Computed values

At the r2SCAN meta-GGA level, Gd-substituted polar orthorhombic Hf0.5Zr0.5O2 with Gd on 12.5% of cation sites and 3.12% of the O sites vacant to compensate it (polar-phase (001) in-plane lattice, ε_∥ = 0%, this phase in its lowest-energy epitaxial orientation, single quasirandom Hf14Zr14Gd4O62 supercell) (remark: not checked against measurements) shows a minimum pseudocubic lattice parameter of 5.098 Å, a middle pseudocubic lattice parameter of 5.152 Å and a maximum pseudocubic lattice parameter of 5.285 Å. At the DFT-LDA level, barium-doped Hf0.5Zr0.5O2, antipolar orthorhombic phase (Pbca), 6.25% of cation sites doped, 3.12% of oxygen sites vacant as compensation (polar-phase (001) in-plane lattice, ε_∥ = -2%, this phase in its lowest-energy epitaxial orientation, single quasirandom Hf15Zr15Ba2O62 supercell) (remark: not checked against measurements) shows a minimum pseudocubic lattice parameter of 4.892 Å, a middle pseudocubic lattice parameter of 5.136 Å and a maximum pseudocubic lattice parameter of 5.245 Å. At the DFT-LDA level, tetragonal (P42/nmc) Hf0.5Zr0.5O2 with Ga on 9.38% of the cation sites and P on 9.38% of the cation sites (stress-free, one quasi-random Hf13Zr13Ga3P3O64 cell) (remark: not checked against measurements; the tetragonal cell is distorted, and is tetragonal only on average) shows a minimum pseudocubic lattice parameter of 4.999 Å, a middle pseudocubic lattice parameter of 5.004 Å and a maximum pseudocubic lattice parameter of 5.120 Å. At the DFT (PBEsol) level, gadolinium-doped HfO2, antipolar orthorhombic phase (Pbca), 6.25% of cation sites doped, 1.56% of oxygen sites vacant as compensation (polar-phase (001) in-plane lattice, ε_∥ = +1%, this phase in its lowest-energy epitaxial orientation, single quasirandom Hf30Gd2O63 supercell) (remark: not checked against measurements) shows a minimum pseudocubic lattice parameter of 4.993 Å, a middle pseudocubic lattice parameter of 5.086 Å and a maximum pseudocubic lattice parameter of 5.299 Å. According to DFT (PBEsol), antipolar o-HfO2 (Pbca) with 6.25% of cation sites occupied by La and 6.25% by Ta (polar-phase (001) in-plane lattice, ε_∥ = -2%, this phase in its lowest-energy epitaxial orientation, single quasirandom Hf28La2Ta2O64 supercell) (remark: not checked against measurements) has a minimum pseudocubic lattice parameter of 4.955 Å, a middle pseudocubic lattice parameter of 5.146 Å and a maximum pseudocubic lattice parameter of 5.244 Å. At the DFT (PBEsol) level, (La, Mo) co-doped monoclinic Hf0.5Zr0.5O2 (P21/c) with 12.5% La and 6.25% Mo on the cation sites (σ = 0, single SQS configuration, Hf13Zr13La4Mo2O64) (remark: not checked against measurements; the monoclinic phase is strongly distorted) shows a minimum pseudocubic lattice parameter of 5.166 Å, a middle pseudocubic lattice parameter of 5.200 Å and a maximum pseudocubic lattice parameter of 5.443 Å. At the DFT (PBEsol) level, Mg-doped orthorhombic Pbcn Hf0.75Zr0.25O2 with 6.25% of cation sites doped and charge-compensating O vacancies on 3.12% of O sites (σ = 0, single SQS configuration, Hf23Zr7Mg2O62) (remark: not checked against measurements) shows a minimum pseudocubic lattice parameter of 4.933 Å, a middle pseudocubic lattice parameter of 5.200 Å and a maximum pseudocubic lattice parameter of 5.663 Å. At the DFT-LDA level, Pca2₁ Hf0.5Zr0.5O2 with 12.5% Ce on the cation sites (polar-phase (001) in-plane lattice, ε_∥ = +2%, this phase in its lowest-energy epitaxial orientation, single quasirandom Hf14Zr14Ce4O64 supercell) (remark: not checked against measurements) shows a minimum pseudocubic lattice parameter of 4.982 Å, a middle pseudocubic lattice parameter of 5.151 Å and a maximum pseudocubic lattice parameter of 5.335 Å. At the r2SCAN meta-GGA level, Pbcn-phase Hf0.5Zr0.5O2 with Mg and W substituting 6.25% and 6.25% of the cations, respectively (σ = 0, single SQS configuration, Hf14Zr14Mg2W2O64) (remark: not checked against measurements) shows a minimum pseudocubic lattice parameter of 4.915 Å, a middle pseudocubic lattice parameter of 5.213 Å and a maximum pseudocubic lattice parameter of 5.726 Å. At the r2SCAN+rVV10 level, Ga-substituted polar orthorhombic ZrO2 with Ga on 6.25% of cation sites and 1.56% of the O sites vacant to compensate it (polar-phase (111) in-plane lattice, ε_∥ = +2%, this phase in its lowest-energy epitaxial orientation, single quasirandom Zr30Ga2O63 supercell) (remark: not checked against measurements) shows a minimum pseudocubic lattice parameter of 5.083 Å, a middle pseudocubic lattice parameter of 5.100 Å and a maximum pseudocubic lattice parameter of 5.309 Å. At the DFT-LDA level, Ba-substituted polar orthorhombic HfO2 with Ba on 6.25% of cation sites and 3.12% of the O sites vacant to compensate it (polar-phase (001) in-plane lattice, ε_∥ = 0%, this phase in its lowest-energy epitaxial orientation, single quasirandom Hf30Ba2O62 supercell) (remark: not checked against measurements) shows a minimum pseudocubic lattice parameter of 4.973 Å, a middle pseudocubic lattice parameter of 5.054 Å and a maximum pseudocubic lattice parameter of 5.226 Å. At the DFT-LDA level, lanthanum-doped HfO2, antipolar orthorhombic phase (Pbca), 6.25% of cation sites doped, 1.56% of oxygen sites vacant as compensation (polar-phase (001) in-plane lattice, ε_∥ = 0%, this phase in its lowest-energy epitaxial orientation, single quasirandom Hf30La2O63 supercell) (remark: not checked against measurements) shows a minimum pseudocubic lattice parameter of 5.003 Å, a middle pseudocubic lattice parameter of 5.033 Å and a maximum pseudocubic lattice parameter of 5.211 Å. At the HSE06 hybrid DFT level, Sc/V co-doped tetragonal HfO2 (P42/nmc) with 6.25% Sc and 6.25% V on the cation sites (σ = 0, single SQS configuration, Hf28Sc2V2O64) (remark: not checked against measurements; the tetragonal cell is distorted, and is tetragonal only on average) shows a minimum pseudocubic lattice parameter of 5.056 Å, a middle pseudocubic lattice parameter of 5.067 Å and a maximum pseudocubic lattice parameter of 5.198 Å. At the DFT-LDA level, Ga/P co-doped tetragonal Hf0.5Zr0.5O2 (P42/nmc) with 6.25% Ga and 6.25% P on the cation sites (σ = 0, single SQS configuration, Hf14Zr14Ga2P2O64) (remark: not checked against measurements; the tetragonal cell is distorted, and is tetragonal only on average) shows a minimum pseudocubic lattice parameter of 4.998 Å, a middle pseudocubic lattice parameter of 5.028 Å and a maximum pseudocubic lattice parameter of 5.136 Å. According to DFT-LDA, Ba-substituted polar orthorhombic ZrO2 with Ba on 6.25% of cation sites and 3.12% of the O sites vacant to compensate it (polar-phase (001) in-plane lattice, ε_∥ = +2%, this phase in its lowest-energy epitaxial orientation, single quasirandom Zr30Ba2O62 supercell) (remark: not checked against measurements) has a minimum pseudocubic lattice parameter of 4.959 Å, a middle pseudocubic lattice parameter of 5.112 Å and a maximum pseudocubic lattice parameter of 5.359 Å. According to r2SCAN+rVV10, Y-substituted polar orthorhombic HfO2 with Y on 6.25% of cation sites and 1.56% of the O sites vacant to compensate it (polar-phase (001) in-plane lattice, ε_∥ = +3%, this phase in its lowest-energy epitaxial orientation, single quasirandom Hf30Y2O63 supercell) (remark: not checked against measurements) has a minimum pseudocubic lattice parameter of 4.948 Å, a middle pseudocubic lattice parameter of 5.185 Å and a maximum pseudocubic lattice parameter of 5.402 Å. At the DFT (PBEsol) level, yttrium-doped Hf0.5Zr0.5O2, antipolar orthorhombic phase (Pbca), 12.5% of cation sites doped, 3.12% of oxygen sites vacant as compensation (polar-phase (111) in-plane lattice, ε_∥ = 0%, this phase in its lowest-energy epitaxial orientation, single quasirandom Hf14Zr14Y4O62 supercell) (remark: not checked against measurements) shows a minimum pseudocubic lattice parameter of 5.058 Å, a middle pseudocubic lattice parameter of 5.124 Å and a maximum pseudocubic lattice parameter of 5.228 Å. According to DFT (PBEsol), tin-doped ZrO2, antipolar orthorhombic phase (Pbca), dopant concentration 6.25% of cation sites (polar-phase (111) in-plane lattice, ε_∥ = +2%, this phase in its lowest-energy epitaxial orientation, single quasirandom Zr30Sn2O64 supercell) (remark: not checked against measurements) has a minimum pseudocubic lattice parameter of 5.075 Å, a middle pseudocubic lattice parameter of 5.110 Å and a maximum pseudocubic lattice parameter of 5.294 Å. According to DFT (PBEsol), La-substituted polar orthorhombic ZrO2 with La on 6.25% of cation sites and 1.56% of the O sites vacant to compensate it (polar-phase (001) in-plane lattice, ε_∥ = +2%, this phase in its lowest-energy epitaxial orientation, single quasirandom Zr30La2O63 supercell) (remark: not checked against measurements) has a minimum pseudocubic lattice parameter of 5.019 Å, a middle pseudocubic lattice parameter of 5.178 Å and a maximum pseudocubic lattice parameter of 5.390 Å. According to DFT (PBEsol), antipolar orthorhombic (Pbca) Hf0.5Zr0.5O2 (clamped to the polar phase's (011) plane at +1% biaxial strain, in its own lowest orientation, one quasi-random Hf16Zr16O64 cell) (remark: not checked against measurements) has a minimum pseudocubic lattice parameter of 5.008 Å, a middle pseudocubic lattice parameter of 5.068 Å and a maximum pseudocubic lattice parameter of 5.295 Å. According to r2SCAN+rVV10, the nonpolar Pbcn phase of Hf0.5Zr0.5O2 with 3.12% cation-site Sc and 1.56% anion-site H substitution (σ = 0, single SQS configuration, Zr16Hf15ScO63H) (remark: not checked against measurements) has a minimum pseudocubic lattice parameter of 4.956 Å, a middle pseudocubic lattice parameter of 5.201 Å and a maximum pseudocubic lattice parameter of 5.680 Å. According to r2SCAN+rVV10, HfO2:(Y,Ta) in the polar Pca2₁ phase, on 6.25% and 6.25% of cation sites respectively (polar-phase (001) in-plane lattice, ε_∥ = 0%, this phase in its lowest-energy epitaxial orientation, single quasirandom Hf28Y2Ta2O64 supercell) (remark: not checked against measurements) has a minimum pseudocubic lattice parameter of 5.030 Å, a middle pseudocubic lattice parameter of 5.056 Å and a maximum pseudocubic lattice parameter of 5.239 Å. According to DFT (PBEsol), antipolar orthorhombic (Pbca) HfO2 with uncompensated vacancies on 3.12% of the O sites (clamped to the polar phase's (001) plane at +2% biaxial strain, in its own lowest orientation, Hf32O62 cell) (remark: not checked against measurements) has a minimum pseudocubic lattice parameter of 4.907 Å, a middle pseudocubic lattice parameter of 5.115 Å and a maximum pseudocubic lattice parameter of 5.332 Å. According to DFT (PBEsol), tetragonal Al:ZrO2 (space group P42/nmc) with 12.5% Al on the cation sublattice, 3.12% compensating vacancies on the O sublattice and sequential dopant filling of adjacent cation layers perpendicular to the polar phase's c axis (Zr28Al4O62 cell at its equilibrium lattice parameters) (remark: not checked against measurements) has a minimum pseudocubic lattice parameter of 5.031 Å, a middle pseudocubic lattice parameter of 5.066 Å and a maximum pseudocubic lattice parameter of 5.187 Å. According to HSE06 hybrid DFT, t-ZrO2:Ho (P42/nmc) with 18.8% Ho on the cation sublattice and 4.69% charge-compensating V_O on the O sublattice (σ = 0, single SQS configuration, Zr26Ho6O61) (remark: not checked against measurements; the tetragonal cell is distorted, and is tetragonal only on average; nearer to cubic than to tetragonal) has a minimum pseudocubic lattice parameter of 5.143 Å, a middle pseudocubic lattice parameter of 5.146 Å and a maximum pseudocubic lattice parameter of 5.150 Å. According to DFT (PBEsol), Er-substituted polar orthorhombic Hf0.5Zr0.5O2 with Er on 6.25% of cation sites and 1.56% of the O sites vacant to compensate it (polar-phase (111) in-plane lattice, ε_∥ = +2%, this phase in its lowest-energy epitaxial orientation, single quasirandom Hf15Zr15Er2O63 supercell) (remark: not checked against measurements) has a minimum pseudocubic lattice parameter of 5.091 Å, a middle pseudocubic lattice parameter of 5.117 Å and a maximum pseudocubic lattice parameter of 5.291 Å. According to r2SCAN+rVV10, titanium-doped ZrO2, antipolar orthorhombic phase (Pbca), dopant concentration 12.5% of cation sites (polar-phase (111) in-plane lattice, ε_∥ = -2%, this phase in its lowest-energy epitaxial orientation, single quasirandom Zr28Ti4O64 supercell) (remark: not checked against measurements) has a minimum pseudocubic lattice parameter of 4.959 Å, a middle pseudocubic lattice parameter of 5.016 Å and a maximum pseudocubic lattice parameter of 5.197 Å. At the DFT (PBEsol) level, polar orthorhombic ZrO2 (No. 29) with 3.12% of the anions replaced by N and 1.56% of the O sites vacant to balance charge (sharing the in-plane lattice of the polar phase's (001) film at 0% biaxial strain, in the orientation where its own energy is lowest, Zr32O61N2 computational cell) (remark: not checked against measurements) shows a minimum pseudocubic lattice parameter of 5.054 Å, a middle pseudocubic lattice parameter of 5.089 Å and a maximum pseudocubic lattice parameter of 5.252 Å. At the r2SCAN meta-GGA level, antipolar o-HfO2 (Pbca) with 6.25% of cation sites occupied by Ca and 6.25% by W (σ = 0, single SQS configuration, Hf28Ca2W2O64) (remark: not checked against measurements) shows a minimum pseudocubic lattice parameter of 5.016 Å, a middle pseudocubic lattice parameter of 5.075 Å and a maximum pseudocubic lattice parameter of 5.229 Å. At the DFT (PBEsol) level, cerium-doped ZrO2, antipolar orthorhombic phase (Pbca), dopant concentration 12.5% of cation sites (polar-phase (111) in-plane lattice, ε_∥ = 0%, this phase in its lowest-energy epitaxial orientation, single quasirandom Zr28Ce4O64 supercell) (remark: not checked against measurements) shows a minimum pseudocubic lattice parameter of 5.093 Å, a middle pseudocubic lattice parameter of 5.130 Å and a maximum pseudocubic lattice parameter of 5.281 Å. At the r2SCAN meta-GGA level, t-phase HfO2 (P42/nmc) anion-doped with Se on 1.56% of the anion sublattice (Hf32O63Se cell at its equilibrium lattice parameters) (remark: not checked against measurements; the tetragonal cell is distorted, and is tetragonal only on average) shows a minimum pseudocubic lattice parameter of 5.109 Å, a middle pseudocubic lattice parameter of 5.130 Å and a maximum pseudocubic lattice parameter of 5.300 Å. At the r2SCAN meta-GGA level, polar orthorhombic (Pca21) Hf0.5Zr0.5O2 with Y on 6.25% of the cation sites and Ta on 6.25% of the cation sites (clamped to the polar phase's (001) plane at 0% biaxial strain, in its own lowest orientation, one quasi-random Hf14Zr14Y2Ta2O64 cell) (remark: not checked against measurements) shows a minimum pseudocubic lattice parameter of 5.061 Å, a middle pseudocubic lattice parameter of 5.089 Å and a maximum pseudocubic lattice parameter of 5.273 Å.